Computed values

Formula & Space group & Case & Theory & Theoretical electronic band gap [eV] & lab value \\
\hline
ZrTiN & C2/m & - & r2SCAN+SOC & 0.00 & - \\
YScAuAg & - & (110) film, thickness: approx. 10 Å & r2SCAN & 0.00 & - \\
Ga3P2As & C2/m & (0 0 1) surface plane, 10.0 Å thick film & HISS+SOC & 0.00 & - \\
Fr2PtH2 & I4/mmm & (1 0 0) surface plane, 4.4 Å thick film & HSE06 & 1.76 & - \\
NaSr4Ta3O12 & Im-3m & - & PBEsol & 3.02 & - \\
ScRh6Ga5 & Cmmm & (0 1 0) surface plane, 6.4 Å thick film & r2SCAN+SOC & 0.00 & - \\
CaSnHgO2Cl2 & Cm & - & HSE06 & 3.25 & - \\
MgPb2SnSe2S2 & P21/m & - & PBEsol & 0.27 & - \\
NiFe & - & (110) film, approximately 10 Å thick, {110} in cubic notation, with manganese replacing the outermost iron & HSE06 & 0.00 & - \\
Cu2HgGeTe2S2 & Pmn21 & - & HSE06 & 0.41 & - \\
HfZr2NbS8 & C2/m & sheet, 1 layer & MS1 & 0.00 & - \\
SrGeN2 & I-42d & (110) surface, 6.0 Å film & vdW-DF-cx & 1.68 & - \\
ordered Hg0.75Zn0.25Te & I-42m & - & HSE06 & 0.41 & - \\
CaZr5N6 & - & (010) film, approximately 15 Å thick, {110} in cubic notation, with oxygen replacing the outermost nitrogen & HSE06 & 0.00 & - \\
Cr & Im-3m & (3 1 1) surface plane, 8.9 Å thick film & HSE06 & 0.00 & bulk Cr (bcc, Im-3m): band gap 0 eV (a metal, no gap) \\
ordered Ba2Sr0.5Ca0.5NBi & Cmmm & - & B1WC & 0.21 & - \\
Al4N2PAs & P3m1 & (11-20) surface plane, 5.3 Å thick film & LDA & 1.35 & - \\
La2PdGe2 & C2/m & (010) surface, 4.4 Å film & r2SCAN & 0.00 & - \\
Na2Pb2S3 & C2/m & - & GAM & 1.37 & - \\
YScCSe & R3m & (11-20) surface plane, 7.1 Å thick film & HSE06 & 1.83 & - \\
SrRuP & P4/nmm & (1 0 0) surface plane, 6.0 Å thick film & HSE06 & 0.00 & - \\
Pd2NiSn4 & R-3m & (11-20) surface, 10.5 Å film & HSE06 & 0.00 & - \\
Ag3Zn3In & P63/m & (0001) surface plane, 9.3 Å thick film & HSE06 & 0.00 & - \\
ordered MoReS2.5TeSe0.5 & Pm & - & HSE06+D3(BJ) & 0.00 & - \\